Simulation summary

Fe4Ni3Pt3Cu2 (I4/mmm) was studied in EAM (force field), where its transverse elastic wave velocity in the polycrystal equals 1.939 km/s and its elastic Debye temperature θ_D equals 286.1 K.
Within PET-OMat-S (machine-learned potential), Cd2Ge2PBiAs2 (C2) is found to have a transverse elastic wave velocity in the polycrystal of 1.978 km/s and an elastic Debye temperature θ_D of 217.2 K.
Within GGA-PBEsol, monoclinic ordered Sn₀.₂₅Si₀.₇₅ (Cm) is found to have a transverse elastic wave velocity in the polycrystal of 3.255 km/s and an elastic Debye temperature θ_D of 367.6 K.
FePt2Au3 (Cm) was studied in EAM (force field), where its transverse elastic wave velocity in the polycrystal equals 1.523 km/s and its elastic Debye temperature θ_D equals 207.2 K.
Within GGA-PBEsol, ZnCdHg2S3Se (Pm) is found to have a transverse elastic wave velocity in the polycrystal of 1.696 km/s and an elastic Debye temperature θ_D of 196.2 K.
Within EAM (force field), orthorhombic Ni₂Pt₂Ag₅ (Immm) is found to have a transverse elastic wave velocity in the polycrystal of 1.896 km/s and an elastic Debye temperature θ_D of 257.2 K.
monoclinic TiMo₂Si₅Ge (C2) was studied in PET-OMat-S (machine-learned potential), where its transverse elastic wave velocity in the polycrystal equals 4.646 km/s and its elastic Debye temperature θ_D equals 634.5 K.
monoclinic Sr₆S₅Se (C2/m) was studied in GGA-PBEsol, where its transverse elastic wave velocity in the polycrystal equals 2.932 km/s and its elastic Debye temperature θ_D equals 322.0 K.
Hf2ZrAuN (P4/mmm) was studied in GGA-PBEsol, where its transverse elastic wave velocity in the polycrystal equals 2.602 km/s and its elastic Debye temperature θ_D equals 337.7 K.
trigonal Hf₂ZrRu₉C₃ (P3̄m1) was studied in SevenNet-l3i5 (machine-learned potential), where its transverse elastic wave velocity in the polycrystal equals 2.611 km/s and its elastic Debye temperature θ_D equals 365.9 K.
orthorhombic ordered Zr₂N₂Te₀.₂₅Se₀.₇₅ (Imm2) was studied in PET-OMAD-S (machine-learned potential), where its transverse elastic wave velocity in the polycrystal equals 3.378 km/s and its elastic Debye temperature θ_D equals 451.7 K.
triclinic ordered Ir₂Te₂.₂₅S₀.₇₅ (P1) was studied in PET-OMAD-S+D3(BJ) (machine-learned potential), where its transverse elastic wave velocity in the polycrystal equals 2.383 km/s and its elastic Debye temperature θ_D equals 291.8 K.
monoclinic ordered PdNiSn₀.₇₅Ge₀.₂₅ (Cm) was studied in MACE-MPA-0 (machine-learned potential), where its transverse elastic wave velocity in the polycrystal equals 1.770 km/s and its elastic Debye temperature θ_D equals 238.4 K.
Within r²SCAN, Y2ScC (C2/c) is found to have a transverse elastic wave velocity in the polycrystal of 2.852 km/s and an elastic Debye temperature θ_D of 328.8 K.
tetragonal ordered Cs₀.₅Rb₀.₅AuS₂ (P4/m) was studied in PET-MAD-S 1.6 (machine-learned potential), where its transverse elastic wave velocity in the polycrystal equals 1.627 km/s and its elastic Debye temperature θ_D equals 177.5 K.
hexagonal Mn₄AlC₂As (P6̄m2) was studied in GGA-PBEsol, where its transverse elastic wave velocity in the polycrystal equals 3.862 km/s and its elastic Debye temperature θ_D equals 581.7 K.